Calculated properties

Task: estimate the r2SCAN result for CeNi (Cmcm) (-0.5% uniaxial strain along [010]).
Answer: maximum first-shell Ce–neighbour separation r_max 3.091 Å